Simulation summary

Sn₂ZrTiO₆ (Amm2)
functional: rSCAN
remark: doubtful: it includes the strain energy of another functional's geometry
formation energy per atom: -2.6 eV atom⁻¹

Hf2ZrSnO8 (I-42m)
functional: MACE-MPA-0+D3(BJ) (machine-learned potential)
formation energy per atom: -3.2 eV atom⁻¹